First-principles data

| formula | space group | theory | result | expt. |
|---|---|---|---|---|
| Ta2N (tantalum nitride) | #162 | r2SCAN+rVV10 | mean density of states in a window of roughly ±0.2 eV centred on EF 0.306 states/eV per atom | - |
| CdSn3Te4 | P-43m | LDA | calculated bandgap energy 0.00 eV | CdSn3Te4 (rock salt, Fm-3m): optical gap 0.8 eV (film, 298 K, direct, approximate, optical transmission) |